HfMoCN in R3m by DFT (PBE) -> electronic density of states near the Fermi level (within about 0.2 eV) 0.391 states/eV per atom, mean carrier speed at the Fermi energy 5.106 10⁵ m/s
Fe2CO in R-3m by DFT (LDA) -> electronic density of states near the Fermi level (within about 0.2 eV) 0.956 states/eV per atom, mean carrier speed at the Fermi energy 1.917 10⁵ m/s, spin polarization near the Fermi level -72.69 %, largest atomic spin magnetic moment 1.749 μB
La1 Rh5 in P6/mmm by DFT (LDA) -> electronic density of states near the Fermi level (within about 0.2 eV) 1.225 states/eV per atom
Ba1 Ga2 H2 in P-3m1 by DFT (PBEsol) -> electronic density of states near the Fermi level (within about 0.2 eV) 0.052 states/eV per atom
V2GaN in P63/mmc, +2% uniaxial strain along [0001], other dimensions held by AM05 -> electronic density of states near the Fermi level (within about 0.2 eV) 0.803 states/eV per atom
1T-platinum(IV) selenide in P-3m1, (0001) in-plane biaxial strain of +1.5% by DFT (r2SCAN) -> electronic density of states near the Fermi level (within about 0.2 eV) 0.198 states/eV per atom, mean carrier speed at the Fermi energy 4.802 10⁵ m/s
Co7GeSi in P3m1, at 9 GPa by SCAN -> electronic density of states near the Fermi level (within about 0.2 eV) 0.646 states/eV per atom, spin polarization near the Fermi level -44.31 %, largest atomic spin magnetic moment 1.831 μB
SrAl4 in I4/mmm by DFT (PBE) -> electronic density of states near the Fermi level (within about 0.2 eV) 0.252 states/eV per atom